the Sc2As (100) surface (#129) (11.8 Å slab) was studied in GGA-PBEsol, where its work function equals 3.44 eV.
the Mg2Y3Sc (101) surface (#123) (10.4 Å slab) was studied in v2-sregTM, where its work function equals 3.36 eV.
Ba4Zn2PNAs2 (#6) was studied in r²SCAN, where its mean atomic volume equals 28.9 Å3/atom.
Within r2SCAN+SOC, the Ir3Cu4Al3 (100) surface (#10) (11.3 Å slab) (remark: doubtful: it includes the strain energy of another functional's geometry) is found to have a γ_surf of 1.92 J/m^2.
the KRhTe2 (10-10) surface (#164) (14.1 Å slab) was studied in r2SCAN+D3(BJ), where its IP equals 4.16 eV.
Within DD-RSH-CAM, Sr incorporated on the Ca sublattice (Sr(Ca)) in Ca2Bi2Se5 (#164) (substitution level 1/8) is found to have a computed largest energy gap near the Fermi level of 1.536 eV and a computed ε(lowest unoccupied) − ε(highest occupied) of 1.536 eV.
the Mo3Cr (110) surface (#123) (8.7 Å slab) was studied in GGA-PBEsol, where its γ_surf equals 3.10 J/m^2.
An atomically thin sheet of ErSCl (#59) (2 layers thick) was studied in rVV10 (remark: doubtful: the run may have ended in a false, metastable or unconverged electronic or spin state), where its largest single-site spin moment (m_max) equals 2.816 μB.